Calculations on C2NbSi (P3m1) with PBEsol yield an average volume per atom of 12.1 Å³ per atom.